First-principles data

Compound  Symmetry  Functional  Volume per atom [Å³/atom]
HfTaMn2  Fm-3m  r²SCAN  14.8